Computed values

We ran r²SCAN with half a core hole on an O atom (neighbours Ga at 1.85 Å (which has 4 O), Zn at 1.99 Å (4 O), Zn at 2.00 Å (4 O), In at 2.44 Å (5 O); 1.94 Å from the defect) at an O vacancy (charge +2; the missing O was bonded to 1 In and 2 Zn; nearest metals Zn at 2.0 Å, In at 2.2 Å, Zn at 2.4 Å, Ga at 2.7 Å and Ga at 2.7 Å) in amorphous-phase InGaZnO$_4$ (smeared by 1 eV, energy axis anchored to the peak position measured for ZnO) (remark: not checked against measurements; a learned potential made the glass) and found that its oxygen K-edge photoabsorption cross section at peak 1 of 3 is 1.13 Mb, its σ$_{abs}$ at O K-edge peak 2 of 3 is 1.16 Mb and its O K-edge absorption cross section at the 3rd of 3 peaks is 0.77 Mb.

When an O atom (neighbours Zn at 1.92 Å (which has 4 O), Ga at 1.92 Å (4 O), Ga at 1.97 Å (5 O), In at 2.28 Å (6 O)) in amorphous In-Ga-Zn oxide (In:Ga:Zn = 2:3:1) (defect-free, quenched sample 6, 1 eV broadening, energy scale calibrated to ZnO's measured peak) is calculated with LAK with a full core hole on r²SCAN geometries (remark: not checked against measurements; a learned potential made the glass), the oxygen K-edge photoabsorption cross section at peak 1 of 2 is 1.44 Mb and the σ$_{abs}$ at O K-edge peak 2 of 2 is 0.57 Mb.

When an O atom (neighbours Zn at 2.02 Å (which has 5 O), In at 2.03 Å (5 O), In at 2.05 Å (6 O)) in amorphous In-Ga-Zn oxide (In:Ga:Zn = 5:1:3) (defect-free, quenched sample 5, 1 eV broadening, energy scale calibrated to ZnO's measured peak) is calculated with r²SCAN with a full core hole (remark: not checked against measurements; a learned potential made the glass), the oxygen K-edge photoabsorption cross section at peak 1 of 3 is 0.98 Mb, the σ$_{abs}$ at O K-edge peak 2 of 3 is 0.81 Mb and the O K-edge absorption cross section at the 3rd of 3 peaks is 0.57 Mb.

When an O atom (neighbours Ga at 1.82 Å (which has 4 O), Ga at 1.86 Å (4 O), Zn at 2.03 Å (4 O)) in amorphous 1:1:2 indium-gallium-zinc oxide (non-defective cell, melt-quench realization 5, spectrum broadened by 1 eV, photon energies calibrated using the experimental ZnO peak) is calculated with LAK with a full core hole on r²SCAN geometries (remark: not checked against measurements; a learned potential made the glass), the oxygen K-edge photoabsorption cross section at peak 1 of 2 is 1.33 Mb and the σ$_{abs}$ at O K-edge peak 2 of 2 is 0.42 Mb.

When an O atom (neighbours Ga at 1.90 Å (which has 4 O), Ga at 1.90 Å (4 O), Ga at 1.95 Å (4 O); 2.37 Å from the defect) at an O vacancy (charge +2; the missing O was bonded to 2 Ga and 2 Zn; nearest metals Ga at 2.2 Å, Zn at 2.4 Å, Ga at 2.4 Å, Zn at 2.7 Å and Zn at 2.8 Å) in non-crystalline Ga-Zn oxide of metal composition Ga:Zn = 2:1 (smeared by 1 eV, energy axis anchored to the peak position measured for ZnO) is calculated with LAK with a full core hole on r²SCAN geometries (remark: not checked against measurements; a learned potential made the glass), the oxygen K-edge photoabsorption cross section at peak 1 of 4 is 1.25 Mb, the σ$_{abs}$ at O K-edge peak 2 of 4 is 0.60 Mb, the O K-edge absorption cross section at the 3rd of 4 peaks is 0.68 Mb and the O K-edge NEXAFS peak height (absolute cross section, 4th of 4 peaks) is 0.69 Mb.

When an O atom (neighbours Ga at 1.88 Å (which has 4 O), Ga at 1.98 Å (6 O), Ga at 2.00 Å (5 O), Ga at 2.30 Å (5 O)) in non-crystalline In-Ga oxide of metal composition In:Ga = 1:5 (non-defective cell, melt-quench realization 1, spectrum broadened by 1 eV, photon energies calibrated using the experimental ZnO peak) is calculated with r²SCAN with half a core hole (remark: not checked against measurements; a learned potential made the glass), the oxygen K-edge photoabsorption cross section at peak 1 of 2 is 1.37 Mb and the σ$_{abs}$ at O K-edge peak 2 of 2 is 1.25 Mb.